## Zn4S3Se (R3m), Cu substituting for Zn (site 3 of 4), 1 in 16
r²SCAN+rVV10 results
substitution energy: 1.89 eV

## La3Ir7Rh2 (C2/m), Pd substituting for Rh, 1 in 6
PET-OMat-S (machine-learned potential) results
substitution energy: -0.16 eV

## C40 WSi₂, substitutional sodium impurity at the tungsten site, 1 out of 9
DFT-PBEsol results
substitution energy: 3.22 eV

## Zn₂Cd₃Mg₃S₈ (P-4), substitutional silver impurity at the magnesium site (site 1 of 2), 1 out of 6
SevenNet-l3i5 (machine-learned potential) results
substitution energy: 3.02 eV